Simulation summary

r²SCAN run on NbCdGa₂ [P4/mmm] finished: lowest optical phonon at the zone centre (negative if imaginary) = 118.2 cm⁻¹